According to r²SCAN, CoNi3B2 (Fmm2) has a net magnetic moment of 0.00 μB/atom.
According to r²SCAN, SrNi5Si2P (Cmcm) has a net magnetic moment of 0.00 μB/atom.
At the r²SCAN level, nickel thiophosphate (C2/m) shows a net magnetic moment of 0.00 μB/atom.
At the r²SCAN level, Y2Co15Cu2 (C2) shows a net magnetic moment of 1.32 μB/atom.
According to rev-vdW-DF2, Sn6As2Te3 (R-3m) has a net magnetic moment of 0.00 μB/atom.
At the r2SCAN+rVV10 level, K2P3 (Fmmm) shows a net magnetic moment of 0.00 μB/atom.
At the GGA-PBE level, Li2MgB2F2 (R3m) shows a net magnetic moment of 0.00 μB/atom.
According to r2SCAN+rVV10, KTl2CuO2 (Pnnm) has a net magnetic moment of 0.00 μB/atom.
At the HSEsol level, caesium hexafluorotitanate (P-3m1) shows a net magnetic moment of 0.00 μB/atom.
At the r2SCAN+U level, ArFeF4 (P21/c) shows a net magnetic moment of 0.00 μB/atom.
At the GGA-PBE level, LaRh2In (Fm-3m) shows a net magnetic moment of 0.00 μB/atom.
At the r²SCAN level, K2PtTe (P6_3/mmc) shows a net magnetic moment of 0.00 μB/atom.
At the r²SCAN level, BaFe3Ge5 (P6/mmm) (remark: the magnetic order is undecided) shows a net magnetic moment of 0.82 μB/atom.
According to r²SCAN, Ir2CuBe3 (P-3m1) has a net magnetic moment of 0.00 μB/atom.
At the GGA-PBE level, Zr2Mn2TlAl (Cmcm) shows a net magnetic moment of 0.00 μB/atom.
According to GGA-PBE, YRe3B4 (P63/m) has a net magnetic moment of 0.00 μB/atom.